r2SCAN, on the structure from HSE06, of the electrons alone run on RbTaF6 [Fm-3m] finished: r2SCAN refractive index = 1.282, r²SCAN-calculated refractive index anisotropy Δn = 0.000
r2SCAN, on the structure from r2SCAN, of the electrons alone run on 2H-AlP finished: r2SCAN refractive index = 2.716, r²SCAN-calculated refractive index anisotropy Δn = 0.055 [measured: AlP (zincblende, F-43m): refractive index 3 (298 K)]
r2SCAN, on the structure from HSEsol, of the electrons alone, at long wavelengths run on Pt2Be2ZnS5 [I-4m2, no. 119] finished: r2SCAN refractive index = 2.750, r²SCAN-calculated refractive index anisotropy Δn = 0.015
r2SCAN, on the structure from HSEsol, of the electrons alone, at long wavelengths run on Be2Na2AsP [P4mm, no. 99] finished: r2SCAN refractive index = 2.638, r²SCAN-calculated refractive index anisotropy Δn = 0.307